When TlMnOSe (No. 129) is calculated with PBEsol, the mean atomic volume is 20.7 Å^3/atom.
When Ag2CuAl6 (No. 71) is calculated with PBEsol, the mean atomic volume is 17.4 Å^3/atom.
When Ca8Co (No. 225) is calculated with HSE06, the mean atomic volume is 39.0 Å^3/atom.
We ran PET-OMat-S (machine-learned potential) on ZrTiN2 (No. 156) and found that its mean atomic volume is 10.9 Å^3/atom.